Simulation summary

Crystal; Space group; System; Theory; Result
TiFeCoAl; F-43m; temperature: 300, bands: hse06, carriers: holes, doping: 19; strained cells' levels (r2SCAN, without spin-orbit coupling); deformation potential E_def of the valence band 1.6 eV
Ag2HgSnSe2S2; C2, no. 5; -; DFT-HSE06; calculated E_gap 0.75 eV
BaFeN3; Cmcm; -; DFT-HSE06; calculated E_gap 1.66 eV
trirutile Ta2VO6; -; -; an independent-particle absorption spectrum (r2SCAN, shifted to HSE06's gap); "absorption onset (α = 1 μm⁻¹) 1.61 eV; IPA birefringence Δn(0) in the static limit 0.199; static refractive index in the independent-particle approximation 2.61; IPA optical dielectric constant 6.81; theoretical maximum solar cell efficiency for a film 50 nm thick 20.5 %; calculated optical absorption edge minus bandgap 0.13 eV"
gallium(III) selenide (Ga2Se3); C2/m, no. 12; -; r2SCANh; net magnetic moment μ 0.00 μB/atom
ZnGa2SiAs4; I-42m, no. 121; -; DFT-r2SCAN; incompressibility 75 GPa
Ag2BeSnS4; I-4, no. 82; -; DFT-r2SCAN; "G 20 GPa; E 55 GPa"
CaCoIr3Sn2Sb10; P1, no. 1; -; DFT-r2SCAN; "G 60 GPa; E 150 GPa"